Simulation summary

We ran DFT (r2SCAN) on hydrogen interstitial in melt-quenched amorphous InGaZnO4 (3 K/ps) (mean over samples) (remark: a learned potential made the glass; not checked against measurements; the RPA puts such levels lower in energy; some of its traps are shallow in r2SCAN, and may ionise in a larger cell) and found that its (+1/-1) charge transition level below the conduction band minimum, between the most stable site of each charge state is -0.84 eV.
When costibite CoSbS (r2SCAN structure, axes a < b < c) is calculated with r2SCAN+SOC (remark: its Fermi surface is small, so slight doping could change this greatly; it has a gap, or nearly one, in some functional, so may be no metal), the areal ballistic conductance for transport normal to the (111) plane is 0.0148 ×10¹⁵ S/m².
We ran r2SCAN molecular dynamics on a struck Ge lattice atom in SiGe in F-43m (bonded to 4 Si, 144-atom cell at 0 K, kicked about 3° off [100], 52° from pointing at a bonded neighbour, on a line that passes 1.8 Å from the Si atom 4.2 Å ahead) and found that its maximum kinetic energy of any atom other than the PKA at a recoil energy of 6.91 eV is 0.7 eV, its maximum kinetic energy of any atom other than the PKA at a recoil energy of 8.29 eV is 1.0 eV, its maximum kinetic energy of any atom other than the PKA at a recoil energy of 9.95 eV is 1.0 eV, its maximum kinetic energy of any atom other than the PKA at a recoil energy of 11.9 eV is 1.0 eV, its maximum kinetic energy of any atom other than the PKA at a recoil energy of 14.3 eV is 2.0 eV and its maximum kinetic energy of any atom other than the PKA at a recoil energy of 15.7 eV is 3.0 eV.
When TiCl4(OH2) → TiCl4 + H2O (gas phase) is calculated with r2SCAN-D4//ωB97X-D3(BJ) (remark: not checked against measurements), the bond dissociation energy (BDE) at 0 K is 0.32 eV.